Simulation summary

[HSE06 ΔSCF on r2SCAN+rVV10 geometries] hydroxylated anatase TiO2(001), with 4.7 terminal OH per nm², surface Ti atom (bonded to 5 O, and to O of the adsorbate; 1.5 Å below the adsorbate-free surface's top heavy atom) beside the adsorbed product of the step O-Ti(OMe)3* + H2O → O-Ti(OH)(OMe)2* + MeOH (earlier: Ti(OMe)4 monomer binds at O-H and loses OMe as MeOH), coverage 0.78 per nm² (remark: its lab check passed, but had no case like this; the real surface's full reconstruction is left out; the product may have lower forms; less sure for a transition metal in a compound): Ti 2p3/2 binding energy shift relative to the substrate peak = -0.08 eV
[RPBE ΔSCF on r2SCAN+rVV10 geometries] bare TiN(111), ending in Ti, surface Ti atom (bonded to 3 N, and to 2 O of the adsorbate; 0.1 Å above the adsorbate-free surface's top heavy atom) beside reacted RuO4 (split into Ru (on Ti) and 4 × O (on Ti)), surface concentration Γ = 1.08 nm⁻² (remark: its lab check passed, but had no case like this; other products may be lower): Ti 2p3/2 binding energy shift relative to the substrate peak = 0.08 eV
[PBEsol ΔSCF on r2SCAN+rVV10 geometries] a-Al2O3 functionalized with OH at 7.2 groups/nm², Ti atom (in Cl3Ti; bonded to 3 Cl, and to O of the surface) of the adsorbed product of the step O-H* + TiCl4 → O-TiCl3* + HCl, surface concentration Γ = 0.90 nm⁻² (remark: not checked against measurements; one small patch, and a learned potential made the glass; the surface is metastable, as it has a lower form; the product may have lower forms; less sure, as electrons probably drifted into a level that the hole pulls down; less sure for a transition metal in a compound): Ti 2p3/2 core-level shift with respect to Ti bound to 4 Cl atoms in gaseous TiCl4 = -2.11 eV